1. bare Si(001) slab with the (2×1) reconstruction, band of the symmetric Si-H stretch of SiH2 bonded to Si (one mode per cell) at the reacting site after the step Si2H6(g) → Si2H5* + H* (at the two atoms of one dimer (bare Si and bare Ge)), slab model with a cell area of 2.4 nm²: r2SCAN+rVV10 (remark: not checked against measurements; this method's intensities are noisy on Si and Ge, and weak ones by twofold or more; the product may have lower forms) infrared intensity (per cell, field normal to the surface) 8.2 km/mol
2. α-quartz germanium dioxide (P3$_{1}$21), substitutional Si impurity at the Ge site, charge 0, atom: O with 1 Si at 1.63 Å and 1 Ge at 1.74 Å, 1.6 Å from the defect: HSE06 ΔSCF on r2SCAN geometries (remark: such values missed their lab check) core-level O 1s binding-energy shift (relative to the perfect crystal) 0.11 eV
3. splitting of surface-bound MoBr into adsorbed molybdenum and bromine atoms on Mo(321): RPBE//rev-vdW-DF2 (remark: no saddle, as the path falls straight to the products) energy of the proposed path's top above the adsorbed reactant 0.10 eV
4. dissociative electron attachment to gas-phase MoFCl$_{2}$ yielding MoCl$_{2}$⁻ + F: PBE0-D3(BJ)//ωB97X-D3(BJ) (remark: not checked against measurements) thermochemical threshold energy at 0 K 2.74 eV
5. amorphous phase of In-Ga-Zn-O with 5:1:6 cation stoichiometry, Zn atom (bonded to 5 O; 3.71 Å from the defect) at an O vacancy holding two H (charge 0; as two H on metals; the missing O was bonded to 1 In, 1 Ga and 1 Zn; nearest metals Zn at 1.9 Å, Ga at 1.9 Å, In at 2.3 Å, Zn at 3.4 Å and Zn at 3.5 Å): LAK on r2SCAN geometries (remark: such values missed their lab check; a learned potential made the glass) quadrupole coupling C_Q of ⁶⁷Zn -15.1 MHz
6. amorphous In-Zn-O with In:Zn = 1:3, O atom (neighbours Zn at 1.94 Å (which has 4 O), Zn at 1.97 Å (4 O), In at 2.29 Å (5 O), In at 2.47 Å (6 O); 1.57 Å from the defect) at an O vacancy holding one H (charge -1; as H on metal; the missing O was bonded to 2 In and 2 Zn; nearest metals Zn at 1.8 Å, In at 2.0 Å, In at 2.3 Å, Zn at 2.4 Å and Zn at 3.3 Å): r²SCAN (remark: not checked against measurements; a learned potential made the glass; it may ionize in a larger cell; metals trap two of the electrons, and in HSE06 such forms are almost never as stable as charge +1; without the cell's charged background, about 0.2 eV higher per unit of positive charge; with the core hole its sign may differ) initial-state O 1s binding-energy shift (relative to its element's mean in the defect-free film) -0.33 eV, initial-state O 1s binding-energy shift (relative to the same atom without the defect) -0.72 eV
7. SiO2 on Si(001) (model 2), Si atom (bonded to 1 O at 1.61 Å, 1 H at 1.67 Å and 2 Si at 2.36 to 2.46 Å; bonded to the added H; 0.1 Å into the Si from the interface) at interstitial H (charge +1; 0.2 Å into the Si from the interface) in a stack: HSE06 ΔSCF (remark: atoms' shifts narrowly missed their lab check; one small model of the interface; includes a wider rearrangement of the stack; atoms move off their sites; the frozen core made Si's shifts 12% too large in test molecules) core-level Si 2p binding-energy shift (relative to the same atom without the defect) 1.35 eV
8. Zr adatom on Al-terminated D023 Al3Zr(112), bulk-terminated, minimum-surface-energy termination: RPBE (remark: the same calculation in r2SCAN missed its lab check on pure metals' adatoms; a lower path may exist; uses lower magnetic states in which it wasn't relaxed) migration barrier (across [-110]) 1.83 eV, activation energy of diffusion, formation plus migration (across [-110], stoichiometric crystal at 300 °C) 3.44 eV
9. gaseous IrCl4, name: iridium tetrachloride: ωB97M-V//ωB97X-D3(BJ) Ir 5d share of the extra electron's orbital in the relaxed anion 64 %, Cl 3p share of the extra electron's orbital in the relaxed anion 35 %, root-mean-square radius of the extra electron's orbital in the relaxed anion 1.8 Å
10. β-silicon nitride, interstitial Fe atom, total magnetic moment 2 μB for q = 0 and 3 μB for q = -1, metastable configuration at q = -1: r²SCAN (remark: such energies were too low in their lab check) vertical photoionization energy (electron release from charge -1) 2.27 eV, vertical emission energy if radiative (hole capture at charge -1) 2.72 eV
11. gaseous IF7, name: iodine heptafluoride: binary-encounter-Bethe (BEB) theory on Hartree-Fock orbitals with an ωB97M-V threshold (remark: not checked against measurements) electron-impact ionization rate coefficient (Maxwellian electrons, kT = 2 eV) 7e-18 m³/s, electron-impact ionization rate coefficient (Maxwellian electrons, kT = 3 eV) 1.6e-16 m³/s, electron-impact ionization rate coefficient (Maxwellian electrons, kT = 5 eV) 2.6e-15 m³/s, electron-impact ionization rate coefficient (Maxwellian electrons, kT = 10 eV) 2.8e-14 m³/s
12. InGaZnO4 (P2/m), vacancy of Zn, Ga and Zn ordered in rows, charge +1, spin 1/2, about C1 symmetry, nucleus: In with 6 O at 2.09 to 2.37 Å, 2.37 Å from the atom with the most spin: DD-PBE0 on HSE06 geometries (remark: the state is in doubt) quadrupole coupling eQVzz/h of ¹¹⁵In 208 MHz, net spin on the atom (in its Voronoi cell) 0.006 electrons
13. a regular Hf-O bond near the interface of HfO2/nitrided SiO2 on Si(001), 1.1 Å into the amorphous SiO2 from interface 2, the first interface of SiO2 with HfO2, total charge 0, reaction: Hf-O + H2O → Hf-OH + H-O: RPBE + transition-state theory with a kT/h prefactor (remark: one path at one site in one model; no saddle lies above both ends; not checked against measurements) log10 of the zero-point-corrected forward rate per second (at 125 °C) -17.3, log10 of the zero-point-corrected forward rate per second (at 400 °C) -4.8
14. bare (110) face of tungsten, reaction BuCN → C5H8N* + H* (by C-H scission; BuCN = pentanenitrile), 1.13 nm² periodic slab model: r2SCAN+rVV10 (remark: this method missed its lab check on barriers) activation barrier (from the adsorbed state) 0.77 eV, transition-state energy (relative to the separated reactants) -3.37 eV
15. substitutional O_N in the TiN(001)-electrode/a-Al$_{2}$O$_{3}$/TiN(001)-electrode stack, at interface 1 in the electrode's terminating plane, bound to 1 Al + 5 Ti, defect density 8.6×10¹³ per cm²: GGA-PBEsol (remark: one site in one model; includes a wider rearrangement of the stack; only its sign was checked against measurements) shift of the electron barrier (positive if the effective work function rises) -0.05 eV
16. AlF$_{3}$ → AlF$_{2}$ + F (gas phase): ωB97M-V//ωB97X-D3(BJ) (remark: not checked against measurements) bond dissociation energy at 0 K 6.64 eV